First-principles data

| Formula | Space group | Case | Theory | Remark | Result | measured |
|---|---|---|---|---|---|---|
| C4H6N4O3Se2 | P-1 | biaxial ε∥ = -0.8%, (100) plane | HISS | doubtful | harmonic average of the effective mass of holes over crystal directions 5.326 mₑ | - |
| RuN3O3Br | P63mc | - | HSE06+D3 | doubtful | harmonic average of the effective mass of holes over crystal directions 2.290 mₑ | - |
| C5FeO5 | C2/c | +1% biaxial strain in the (001) plane | LDA | doubtful | harmonic average of the effective mass of holes over crystal directions 6.789 mₑ | - |
| C5FeS5 | C2/c | - | MGGAC | - | harmonic average of the effective mass of holes over crystal directions 2.110 mₑ | - |
| Rb4KNaLi2Te4 | I-42m | - | optB86b-vdW | doubtful | harmonic average of the effective mass of holes over crystal directions 1.132 mₑ | - |
| wurtzite AlP | P63mc | - | LDA | - | harmonic average of the effective mass of holes over crystal directions 0.448 mₑ | - |
| BaZrO3 | I4/mcm | [100], [001] shear strain component = +6.75% | optPBE-vdW | doubtful | harmonic average of the effective mass of holes over crystal directions 2.009 mₑ | - |
| Sr2HfS4 | Pbam | - | PBEsol | - | harmonic average of the effective mass of holes over crystal directions 0.567 mₑ; G_VRH 31.24 GPa; Hill Young's modulus EH 79.37 GPa; isotropic Poisson ratio (VRH) 0.270; aggregate compressional wave velocity VP 4.574 km/s | - |
| AgGaSTe | Ima2 | at 4.5 GPa | TASK | - | harmonic average of the effective mass of holes over crystal directions 0.655 mₑ | - |
| NaAl2S3I | Cm | keeping the AgAl2S3I lattice | HSE06 | doubtful | harmonic average of the effective mass of holes over crystal directions 0.745 mₑ | - |
| Ge2N2O | Cmc21 | ε_[010] = +2%, uniaxial | PBEsol | doubtful | harmonic average of the effective mass of holes over crystal directions 1.404 mₑ | - |
| SrZrTeO6 | P312 | at 3 GPa | r2SCAN | - | harmonic average of the effective mass of holes over crystal directions 5.555 mₑ; optical transition energy (median) 9.835 eV | - |
| WMo2Se6 | P-6m2 | biaxial ε∥ = -1.5%, (0001) plane | HSE06+D3 | doubtful | harmonic average of the effective mass of holes over crystal directions 0.628 mₑ | - |
| ReO3-type WO3 | - | at 5 GPa | HSE06 | doubtful | harmonic average of the effective mass of holes over crystal directions 1.559 mₑ | - |
| Na2ZnBr2I2 | P1 | - | HSE06 | doubtful | harmonic average of the effective mass of holes over crystal directions 1.722 mₑ | - |
| NaInGeS4 | I-4 | - | WC | doubtful | harmonic average of the effective mass of holes over crystal directions 1.110 mₑ | - |
| C8H14O4 | P1 | ε_biax = +1% in the (010) plane, all other strains zero | rVV10 | doubtful | harmonic average of the effective mass of holes over crystal directions 5.044 mₑ | - |
| Ba2TlNbO6 | I4/m | - | PBEsol | doubtful | harmonic average of the effective mass of holes over crystal directions 0.805 mₑ | - |
| NiSeBr | C2/m | keeping the PdSeBr lattice | HLE16 | doubtful: the gap is so narrow that the bands may be inverted | harmonic average of the effective mass of holes over crystal directions 2.475 mₑ | - |
| 8H-ZnS | P63mc | +2.4% biaxial strain in the (11-20) plane, other dimensions held | N12 | - | harmonic average of the effective mass of holes over crystal directions 0.485 mₑ | unstrained ZnS (phase not stated): hole mass 0.59 m_e |
| RbHg2ScTe4 | I222 | [010], [100] shear strain component = +1.5% | r2SCAN | - | harmonic average of the effective mass of holes over crystal directions 1.559 mₑ; E(ε) − E(0) 0.308 meV atom⁻¹; shearing stress 0.167 GPa | - |
| Li4HF3 | Pm-3m | ε_[111] = +0.75%, uniaxial | WC | - | harmonic average of the effective mass of holes over crystal directions 2.124 mₑ; E(ε) − E(0) 0.209 meV atom⁻¹; longitudinal stress in uniaxial tension (+) or compression (−) 1.067 GPa | - |
| hexagonal diamond Si | P63/mmc | [0001], [1-100] shear strain component = +1.5% | GFN1-xTB (tight binding) | - | harmonic average of the effective mass of holes over crystal directions 0.377 mₑ; E(ε) − E(0) 0.537 meV atom⁻¹; shearing stress 0.520 GPa | unstrained Si (phase not stated): hole mass 0.16 m_e (lowest hole mass) |
| Ag3AuTe2 | I4132 | - | r2SCAN+D3(BJ) | - | harmonic average of the effective mass of holes over crystal directions 0.684 mₑ | - |
| Ba2Al2O5 | P4/mmm | at 20 GPa | r2SCAN | doubtful | harmonic average of the effective mass of holes over crystal directions 0.983 mₑ | - |
| CsK2AsO4 | I-42m | uniaxial ε_[110] = +1%, ε⊥ = 0 | PBEsol | doubtful | harmonic average of the effective mass of holes over crystal directions 3.462 mₑ | - |
| SrGeF6 | R-3 | - | r2SCAN | doubtful | harmonic average of the effective mass of holes over crystal directions 7.942 mₑ | - |
| zincblende GaN | F-43m | uniaxial ε_[110] = +1.6%, ε⊥ = 0 | GLLB-SC | - | harmonic average of the effective mass of holes over crystal directions 0.419 mₑ | unstrained GaN (zincblende, wurtzite): hole mass 0.6 m_e (300 K) |
| Rb2AgTlF6 | C2/m | +1% uniaxial strain along [100] | PBEsol | doubtful | harmonic average of the effective mass of holes over crystal directions 1.633 mₑ | - |
| Y2TaNbN4O2 | Pm | - | PBEsol | - | harmonic average of the effective mass of holes over crystal directions 0.909 mₑ | - |
| K2CdSiTe4 | Fmm2 | - | r2SCAN | - | harmonic average of the effective mass of holes over crystal directions 0.647 mₑ | - |
| BaInAlF6 | P312 | - | PBEsol | doubtful | harmonic average of the effective mass of holes over crystal directions 1.980 mₑ | - |